GGA-PBEsol predicts that tetragonal Cu₂AlBSe₄ (I4̄) (+1.5% uniaxial strain along [001]) (remark: without LO-TO splitting) has a maximum zone-center phonon frequency (no LO-TO splitting) of 545 cm⁻¹.
SCAN+rVV10 predicts that tetragonal YRuZnSi₂ (I4̄m2) (remark: doubtful: it includes the strain energy of another functional's geometry) has an enthalpy of formation of -0.66 eV atom⁻¹.
r²SCAN predicts that Sr2TiRuO6 (I4/m) (at 20 GPa) has a mean density of states in a window of roughly ±0.2 eV centred on EF of 0.192 states/eV per atom, a spin polarisation in the vicinity of the Fermi level of -99.99 % and a largest single-site spin moment (m_max) of 1.206 μB.
r²SCAN+D3(BJ) predicts that ZrPt2SSe5 (P3m1) has a cell volume per atom of 21.9 Å3/atom.
PET-OMAD-S (machine-learned potential) predicts that Sr2SnS3 (C2/c) has an enthalpy of formation of -1.62 eV atom⁻¹.
HSE predicts that WMoCo2 (Cmmm) (on the lattice of TaMoCo2) has a computed energy band gap of 0.00 eV.
PET-OMAD-S (machine-learned potential) predicts that BaLaRh2Ge2 (P4mm) has an enthalpy of formation of -0.76 eV atom⁻¹.
LDA gives Bi2SSe2 (R-3m) (remark: without LO-TO splitting) a maximum zone-center phonon frequency (no LO-TO splitting) of 214 cm⁻¹.
vdW-DF3-opt1 gives tetragonal TaMoVCrC₂ (P4mm) a mean density of states in a window of roughly ±0.2 eV centred on EF of 0.524 states/eV per atom.
r²SCAN predicts that KAgCl2 (R-3m) (on the lattice of KAuCl2) has a computed direct band gap of 4.399 eV.
PBEsol+DMFT predicts that rhombohedral TaNb₂B₆ (R3̄m) has a largest long-lived d-shell local moment in the paramagnetic state of 0.037 μB, a maximum equal-time d-shell moment of 1.677 μB and a mass enhancement m*/m of 1.044.
HSE predicts that tetragonal Na₂WOCl₅ (I4mm) has a mean density of states in a window of roughly ±0.2 eV centred on EF of 0.383 states/eV per atom.
HSE gives tetragonal Ti₂CuNi₃Al₂ (P4̄m2) an enthalpy of formation of -0.56 eV atom⁻¹.
GGA-PBEsol gives trigonal Mg₃RhCu₂ (P3̄m1) (remark: without LO-TO splitting) a maximum zone-center phonon frequency (no LO-TO splitting) of 297 cm⁻¹.
r²SCAN gives LuNbSe4 (C2/c) a mass per unit volume of 6.680 g/cc, a mean distance to the closest neighbouring atom of 2.570 Å, a unit-cell edge length a of 8.070 Å, a b of 14.01 Å, a lattice constant c of 6.410 Å and a cell angle beta (conventional cell) of 126.8 °.
rMS-RPBEl predicts that hexagonal CsTbS₂ (P6₃/mmc) (remark: doubtful: it includes the strain energy of another functional's geometry) has an enthalpy of formation of -1.80 eV atom⁻¹.